First-principles data

According to DFT-r2SCAN, CaOs2B2 (calcium osmium boride) [Fddd, No. 70] has a mean atomic volume of 14.7 Å³ per atom. According to spin-polarised G0W0 from r2SCAN (with PBEsol+U's spin-orbit coupling added), BaMnC2O6 [R-3, No. 148] (start: r²SCAN) has a QP gap Eg (G0W0/r2SCAN, with spin-orbit interaction) of 6.08 eV, an exchange splitting of the conduction band edge from G0W0 on top of r2SCAN including spin-orbit coupling of 0.00 eV and an onset of unoccupied d states measured from the conduction band bottom (G0W0+SOC, r2SCAN starting point) of 0.00 eV.